First-principles data

compound	symmetry	theory	lowest optical phonon at the zone centre (negative if imaginary) [cm⁻¹]
AuPt2Hf	No. 123	PBEsol	86.95